Calculated properties

Cu₃Mn₄O₁₂Sr (space group Im3̄), transition: Curie
functional: r²SCAN+U fit to orders
Curie temperature T_C in the mean-field approximation (energy-mapping method): 227 K
Curie-Weiss temperature from energy mapping: -162 K
magnon bandwidth from energy mapping: 157 meV
magnon stiffness by total-energy mapping analysis: 139 meV Å²